{"compound": "amorphous Al2O3 surface with an OH density of 7.2 nm⁻²", "system": "reaction OH* + OctPO3H2 → C8H18O3P* + H2O (OctPO3H2 = octylphosphonic acid), 2.22 nm² cell, gas at 10 Pa", "method": "transition-state theory on optB88-vdW//r2SCAN+rVV10", "remark": "r2SCAN+rVV10 missed its lab check on sticking probabilities; no saddle was found; one patch of a glass that a learned potential made; the path is probably at a poor site; the slab has a lower form; with estimated vibrations", "lg of the reactive collision probability at the surface at 250 °C": 0.0}